Calculations on an O atom (bonded to 2 In and 2 Zn; 3.62 Å from the defect) at an O vacancy holding one H (charge +1; as H on metal; the missing O was bonded to 2 Ga and 1 Zn; nearest metals Ga at 1.8 Å, Ga at 2.0 Å, Zn at 2.7 Å, Zn at 2.9 Å and Zn at 3.2 Å) in melt-quenched amorphous InGaZnO4 (quench rate 3 K/ps) with r²SCAN (remark: such values missed their lab check; a learned potential made the glass) yield an oxygen-17 quadrupolar coupling C_Q of -1.43 MHz and an asymmetry parameter η of the electric field gradient tensor of 0.65.